Computed values

With r2SCAN, we obtain for Co3Pd5 [P4/nmm, #129] a D_calc of 10.84 g cm⁻³, an energy relative to competing phases of 10 meV atom⁻¹, a cohesion energy of 4.35 eV per atom and a DOS at the Fermi level of 0.77 per eV per atom.